First-principles data

With RPBE on r²SCAN geometries, we obtain for Ni solute in tantalum(IV) carbide (space group #225) (element-rich limits at μi = μi(pure element) or where a vacancy formation energy reaches zero, other compounds neglected) (remark: not checked against measurements) a Ta-rich equilibrium activation enthalpy of interstitial diffusion, with its most stable site as the zero of energy of 5.12 eV and a C-rich equilibrium activation enthalpy of interstitial diffusion, with its most stable site as the zero of energy of 4.99 eV.

With PBEsol on r²SCAN geometries, we obtain for Au solute in titanium(III) nitride (space group #225) (element-rich limits at μi = μi(pure element) or where a vacancy formation energy reaches zero, other compounds neglected) (remark: not checked against measurements) a Ti-rich equilibrium activation enthalpy of interstitial diffusion, with its most stable site as the zero of energy of 8.33 eV and a N-rich equilibrium activation enthalpy of interstitial diffusion, with its most stable site as the zero of energy of 8.87 eV.